Crystal	Symmetry	System	Theory	Remark	E_b to the dislocation (E_b > 0 attractive), E_F − E_VBM = 0.14 eV [eV]	E_b to the dislocation (E_b > 0 attractive), E_F − E_VBM = 0.73 eV [eV]
Si	Fd-3m	interstitial Ge at the 30° Shockley partial, Burgers vector 1/6⟨112⟩, line along ⟨110⟩, glide plane (111), core structure: glide set, with its core atoms paired along the line, one defect per 15.4 Å of line	r²SCAN	this method missed its lab check	1.41	1.81